First-principles data

## PbSnS$_2$ in Pmc2$_1$
r²SCAN+rVV10 results
theoretical E$_g$: 0.99 eV
lab value: PbSnS2 (Pnma): optical gap 1.05 eV

## BaAs$_2$O$_6$ in P-31m
PBEsol, with HSE06's band energies results
acoustic-phonon resistivity share ρ$_{ac}$/ρ for electrons (nearest 5%): 0.00 %
electron transport relaxation time τ$_e$: 14 fs
mobility of electrons along the most favourable axis, calculated with full matrix elements: 59 cm²/(V s)
abs(S) at n$_e$ = 10¹⁸ cm⁻³ (same model): 360 μV/K
electron density-of-states effective mass (HSE06): 0.47 m₀
μ$_n$ in the basal plane of a hexagonal, trigonal or tetragonal structure: 59 cm²/(V s)

## cubic Laves phase YCo2 in Fd-3m, (331) surface
r2SCAN results
electron work function: 3.17 eV

## G-phase Mg$_6$Ni$_{16}$Ge$_7$
r2SCAN results
crystallographic density D$_x$: 7.08 g/cm3
formation energy with respect to competing phases: -36 meV atom⁻¹
cohesive energy: 4.21 eV atom⁻¹
N(E$_F$): 0.65 per eV per atom

## AgHg$_2$AlSe$_4$ in I-42m
r²SCAN+rVV10 results
crystallographic density D$_x$: 6.66 g/cm3
formation energy with respect to competing phases: 17 meV atom⁻¹
cohesive energy: 2.87 eV atom⁻¹

## MgZnSeS in P3m1
HSE06 results
theoretical minimum vertical gap between the valence and conduction bands: 3.09 eV
theoretical electronic band gap E$_g$ with SOC included: 2.96 eV

## alpha-Bi$_2$O$_2$(SeO$_3$), gap: HSE06, wavelength: 589, thickness: 500
r²SCAN with spin-orbit coupling, by independent particles and with the shift to HSE06's gap, where absorption reaches 1 per μm results
remark: by direct transitions alone, 0.14 eV above the indirect gap
E(α = 1 μm⁻¹) with SOC: 3.86 eV

## Hf$_4$NiAs(111) slab in I422, NM calculation
r2SCAN results
electron work function: 3.81 eV